Calculated properties

Formula & Space group & Case & Theory & Remark & Result \\
\hline
GaZn₂GeI₃ (001) & Pmm2 & - & DFT-r2SCAN & may be polar & surface energy per unit area 0.32 J/m² \\
CdSb₂ & Pna2₁ & - & r²SCAN+rVV10 & - & cell volume per atom 35.3 A^3/atom \\
GaScAs₂ & Cmc2₁ & - & DFT-r2SCAN & - & compression modulus 60 GPa \\
AlTlGeSiO₆ (100) & I4₁/a & - & DFT-r2SCAN & - & surface energy per unit area 1.03 J/m² \\
InY₃Te₆ & Cmc2₁ & - & DFT-HSE06 & - & calculated electronic band gap 1.39 eV \\
ScBi2 & P4/nmm & - & DFT-r2SCAN & - & total magnetic moment per atom 0.00 μB/atom \\
GaZnCu₂Ni & I4mm & - & DFT-r2SCAN & - & cell volume per atom 12.1 A^3/atom \\
VRhO₄ & P4₃ & - & r²SCAN+U, of the electrons alone, at long wavelengths & - & n 3.655; birefringence Δn 0.291 \\
TiS₂ & Cmce & temperature: 600, bands: hse06 & Boltzmann transport at a constant relaxation time (r²SCAN's bands fitted to HSE06's, with spin-orbit coupling) & - & thermopower of the undoped material at 600 K 169 uV/K \\
IrBO₃ & P6₃22 & - & DFT-HSE06 & - & calculated min. direct gap 3.25 eV; calculated E_g (with SOC) 2.97 eV; density 9.02 g cm⁻³; energy relative to the most stable decomposition products 122 meV per atom \\
CoTlPO₄ & P2₁ & temperature: 300 & r²SCAN+U & without scattering by spins & lattice thermal conductivity along the most conductive direction at 300 K (BTE, r2SCAN+U) 0.71 W/m-K; directionally averaged isotopically pure lattice thermal conductivity κ_lat at 300 K from the Boltzmann transport equation with r²SCAN+U 0.60 W/m-K; lattice thermal conductivity along the a axis at 300 K from the Boltzmann transport equation with r2SCAN+U 0.52 W/m-K; κ_lat,b (300 K, BTE, r²SCAN+U) 0.71 W/m-K; phonon thermal conductivity in the c direction at 300 K from the BTE with r2SCAN+U force constants 0.57 W/m-K \\
Rb₃As₄OBr₄Cl₂F₇ & P1 & - & DFT-r2SCAN & - & G 3 GPa; Young's modulus of elasticity 8 GPa \\
Al₈Ni₆MgTb₂Si & Cmmm & - & DFT-PBEsol & - & cell volume per atom 15.0 A^3/atom \\
Bi₈Sn₂AuCo₉Zr₆Hf₄ & P4̄ & temperature: 900, bands: hse06, carriers: electrons, doping: 19 & AMSET without the carriers' screening of phonons (r²SCAN's bands fitted to HSE06's, with spin-orbit coupling) & - & AMSET-calculated electron mobility μ_e at 900 K 9 cm²/(V s); AMSET electron mobility along the second-best axis at 900 K 7 cm²/(V s); relative contribution of polar optical phonons to electron scattering in the pure crystal at 900 K 97 %; polar optical phonon scattering rate of electrons in the pure crystal at 900 K 109.4 per ps; μ_e (n = 10¹⁹ cm⁻³, 900 K, AMSET) 8 cm²/(V s); AMSET n-type conductivity at 900 K for n = 10¹⁹ cm⁻³ 13 S/cm \\
HfOSe & P2₁3 & - & DFT-HSE06 & - & calculated min. direct gap 4.16 eV; calculated E_g (with SOC) 3.19 eV \\
NF₃ (301) & Fd3̄ & - & r²SCAN+rVV10 & perhaps lowered by a distortion & surface energy per unit area 0.02 J/m² \\